DFT results

Calculations on Ca2ZnIn3 (Pmm2) with DFT-r2SCAN yield an abs. cross section per particle volume (small sphere in water, 400–700 nm) of 22 μm²/μm³ and an abs. cross section per particle volume (small sphere in water, 700–1350 nm) of 3.3 μm²/μm³.
Calculations on Sc4RuRh (P4/mmm) with DFT-r2SCAN yield an abs. cross section per particle volume (small sphere in water, 400–700 nm) of 17 μm²/μm³ and an abs. cross section per particle volume (small sphere in water, 700–1350 nm) of 6.1 μm²/μm³.
Calculations on MgRh3Al2 (P4/mmm) with DFT-r2SCAN yield an abs. cross section per particle volume (small sphere in water, 400–700 nm) of 19 μm²/μm³ and an abs. cross section per particle volume (small sphere in water, 700–1350 nm) of 6.6 μm²/μm³.
With DFT-r2SCAN, we obtain for CaMg6Cu6 (Immm) an abs. cross section per particle volume (small sphere in water, 400–700 nm) of 26 μm²/μm³ and an abs. cross section per particle volume (small sphere in water, 700–1350 nm) of 1.7 μm²/μm³.
Calculations on MoMnPt2 (P4/mmm) with DFT-r2SCAN yield an abs. cross section per particle volume (small sphere in water, 400–700 nm) of 8.1 μm²/μm³ and an abs. cross section per particle volume (small sphere in water, 700–1350 nm) of 2.6 μm²/μm³.
Calculations on Sr8Ag3Au2 (Cmmm) with DFT-r2SCAN yield an abs. cross section per particle volume (small sphere in water, 400–700 nm) of 56 μm²/μm³ and an abs. cross section per particle volume (small sphere in water, 700–1350 nm) of 6.8 μm²/μm³.
Calculations on VNiPt (Pmmn) with DFT-r2SCAN yield an abs. cross section per particle volume (small sphere in water, 400–700 nm) of 7.4 μm²/μm³ and an abs. cross section per particle volume (small sphere in water, 700–1350 nm) of 3.3 μm²/μm³.
With DFT-r2SCAN, we obtain for Ba4MgIn2 (R-3m) an abs. cross section per particle volume (small sphere in water, 400–700 nm) of 28 μm²/μm³ and an abs. cross section per particle volume (small sphere in water, 700–1350 nm) of 9.0 μm²/μm³.
Calculations on LaRhGa2Al4 (P4/mmm) with DFT-r2SCAN yield an abs. cross section per particle volume (small sphere in water, 400–700 nm) of 15 μm²/μm³ and an abs. cross section per particle volume (small sphere in water, 700–1350 nm) of 5.7 μm²/μm³.
With DFT-r2SCAN, we obtain for LiPtCd2 (Fm-3m) an abs. cross section per particle volume (small sphere in water, 400–700 nm) of 34 μm²/μm³ and an abs. cross section per particle volume (small sphere in water, 700–1350 nm) of 2.0 μm²/μm³.
With DFT-r2SCAN, we obtain for Sr2ZnIn4Ga3 (P-4m2) an abs. cross section per particle volume (small sphere in water, 400–700 nm) of 11 μm²/μm³ and an abs. cross section per particle volume (small sphere in water, 700–1350 nm) of 4.9 μm²/μm³.
Calculations on Pd3AuO6 (Cmmm) with DFT-r2SCAN yield an abs. cross section per particle volume (small sphere in water, 400–700 nm) of 16 μm²/μm³ and an abs. cross section per particle volume (small sphere in water, 700–1350 nm) of 5.0 μm²/μm³.